Computed values

crystal & space group & case & method & remark & result \\
\hline
CaMg2H6 & P4/mmm & on the lattice of SrMg2H6 & PET-OMAD-S (machine-learned potential) & without LO-TO splitting & highest phonon wavenumber at q = 0 (without LO–TO splitting) 1535 1/cm \\
VCuRh$_2$ & Fm$\bar{3}$m & - & vdW-DF-cx & doubtful: it includes the strain energy of another functional's geometry & formation energy per atom -0.28 eV/atom \\
AgLaCdCa & P4mm & - & PBEsol & without LO-TO splitting & highest phonon wavenumber at q = 0 (without LO–TO splitting) 163 1/cm \\
ordered Ba$_{0.5}$Sr$_{0.5}$Ag$_2$ & Immm & in the BaSrCu$_4$ lattice & PBEsol & - & frequency of the lowest Γ-point optical mode (negative values denote imaginary frequencies) -45.99 1/cm \\